First-principles data

## Ga3AlN2As2 [Pm, #6]
HSE06 results
electronic density of states near the Fermi level (within about 0.2 eV): 0.072 states/eV per atom

## Ga4Se3S [P6_3mc, #186]
r²SCAN+D3(BJ) results
directional harmonic mean hole mass ⟨1/mh*⟩⁻¹: 0.359 m_e